| Crystal | Space group | Method | Calculated band gap with spin-orbit coupling [eV] |
|---|---|---|---|
| Ge1 Pt5 Y1 | No. 123 | r2SCAN | 0.00 |
| Co1 Sn1 V6 | No. 200 | r2SCAN | 0.00 |
| YTaCo4B4 | P4/mmm | r2SCAN | 0.00 |
| Ir1 Ni1 Y3 | No. 12 | r2SCAN | 0.00 |
| Lu1 Na9 S12 Si4 | No. 5 | HSE06 | 3.80 |
| Nb3W2Mo | Imma | r2SCAN | 0.00 |
| KSrReH9 | Pnma | r2SCAN | 0.00 |
| Ru2SbTe3 | Pm | r2SCAN | 0.00 |
| As1 Bi4 Y5 | No. 139 | HSE06 | 0.00 |
| Pd12CuSn3 | P4/mmm | r2SCAN | 0.00 |
| Mn1 S4 Ta1 | No. 10 | r2SCAN+rVV10 | 0.00 |
| P2 Pd8 Te1 | No. 12 | r2SCAN | 0.00 |